At the HSE06 hybrid DFT level, substitutional Be on the Si site adjacent to substitutional Al on the Si site in 4H-carborundum (4H polytype, charge -1, spin 1, on the hexagonal site of Si and the hexagonal site of Si, about C1 symmetry, nucleus: C with 3 Si at 1.86 to 1.88 Å and 1 Be at 1.90 Å, 3.2 Å from the atom with the most spin) (remark: the ground state is unsure) shows a principal ¹³C hyperfine value (smallest in size) of 13.4 MHz, a principal ¹³C hyperfine value (middle in size) of 16.8 MHz, a principal ¹³C hyperfine value (largest in size) of 48.6 MHz and a core-polarization part of the isotropic ¹³C hyperfine coupling of -14.4 MHz.